Computed values

Pnma molybdenum digermanide (101)/I-43d bismuth germanate (100) / r2SCAN+rVV10 / shortest nearest-neighbour distance across the interface: 1.85 angstrom / interfacial dipole: -0.85 eV
I4/mmm diplatinum silicide (112)/P4_2/mnm tin dioxide (100) / r2SCAN+rVV10 / shortest nearest-neighbour distance across the interface: 1.70 angstrom / interfacial dipole: -1.13 eV
Pm-3m BaNbO3(100)/R-3m cadmium cyanamide (01-12) / r2SCAN+rVV10 / shortest nearest-neighbour distance across the interface: 2.17 angstrom / interfacial dipole: -0.60 eV
I4/mcm Hf2Si(101) on P63/mmc SrCuAs(10-10) / r2SCAN+rVV10 / shortest nearest-neighbour distance across the interface: 2.35 angstrom / interfacial dipole: -0.08 eV
P4_12_12 Ti5Si4(001)/P-4m2 CdZnTe2(100) [zincblende (110)] / r2SCAN+rVV10 / shortest nearest-neighbour distance across the interface: 2.36 angstrom / interfacial dipole: -0.92 eV
I4/m Nb5Te4(110)/Pnnm indium monosulfide (010) / r2SCAN+rVV10 / shortest nearest-neighbour distance across the interface: 2.52 angstrom / interfacial dipole: -1.73 eV
Fm-3m lutetium nitride (100)/R-3c lanthanum aluminate (01-12) / r2SCAN+rVV10 / shortest nearest-neighbour distance across the interface: 2.16 angstrom
P63mc MoN(10-10) on P-43m Cu3TaSe4(100) / r2SCAN+rVV10 / shortest nearest-neighbour distance across the interface: 2.76 angstrom
P43212 Y2Ge2O7(001) on I4/mmm Sr4P2O(001) / r2SCAN+rVV10 / shortest nearest-neighbour distance across the interface: 2.40 angstrom
Pm-3m LaMg(110)/Pmc2_1 ScAlN2(110) [wurtzite (10-10)] / r2SCAN+rVV10 / shortest nearest-neighbour distance across the interface: 2.29 angstrom / interfacial dipole: 1.02 eV
R-3m HgIn(01-12)/R-3c gallium oxide (01-12) / r2SCAN+rVV10 / shortest nearest-neighbour distance across the interface: 2.29 angstrom / interfacial dipole: -0.09 eV
I4/mcm Ta2Ni(211)/C2/c tantalum pentoxide (110) / r2SCAN+rVV10 / shortest nearest-neighbour distance across the interface: 2.01 angstrom / interfacial dipole: 0.83 eV
Im-3m tantalum(110)/C2/c CaGa4O7(100) / r2SCAN+rVV10 / shortest nearest-neighbour distance across the interface: 2.01 angstrom / interfacial dipole: 0.72 eV
Pm-3m AuZn(110)/P2_1/m hafnium triselenide (001) / r2SCAN+rVV10 / shortest nearest-neighbour distance across the interface: 2.55 angstrom / interfacial dipole: -0.09 eV
I4/mmm Gd2BiO2(101)/Pbca hafnium oxide (010) / r2SCAN+rVV10 / shortest nearest-neighbour distance across the interface: 2.04 angstrom / interfacial dipole: -1.50 eV
P-3m1 hafnium ditelluride (0001)/P6_3/mmc tungsten diselenide (0001) / r2SCAN+rVV10 / shortest nearest-neighbour distance across the interface: 3.71 angstrom / interfacial dipole: 0.05 eV
C2/m niobium diarsenide (001)/P3_121 tellurium(10-10) / r2SCAN+rVV10 / shortest nearest-neighbour distance across the interface: 2.72 angstrom / interfacial dipole: -0.41 eV
P63/mmc Nb2GaC(10-10) on F-43m ScPdSb(110) / r2SCAN+rVV10 / shortest nearest-neighbour distance across the interface: 2.68 angstrom / interfacial dipole: 0.03 eV